Simulation summary

β-Si3N4(0001) with 6.0 NH2 and 6.0 NH per nm², band of the bend of NH bonded to two Si (the lower in wavenumber of 2 such; one mode per cell) at the reacting site before the step N-HfCl(NH2)2* + NH3 → N-Hf(NH2)3* + HCl (earlier: HfCl4 binds at N-H and loses Cl as HCl, then NH3 replaces the grafted group's Cl with NH2, releasing HCl (twice)), 1.5 nm² cell
functional: GGA-PBEsol
remark: such values missed their lab check in r2SCAN+rVV10; less sure, as it couples to atoms that were held
harmonic wavenumber: 711 cm-1

amorphous InGaZnO4 surface with 6.9 OH groups per nm², band of the antisymmetric Mo-O stretch of O bonded to Mo (one mode per cell) at the reacting site before the step O-H* + O-MoO2Cl* → (O)2MoO2* + HCl (earlier: MoO2Cl2 binds at O-H and loses Cl as HCl), 1.2 nm² cell
functional: r2SCAN+rVV10
remark: such values missed their lab check in r2SCAN+rVV10; one small patch, and a learned potential made the glass
harmonic wavenumber: 936 cm-1
harmonic wavenumber with D in place of H: 933 cm-1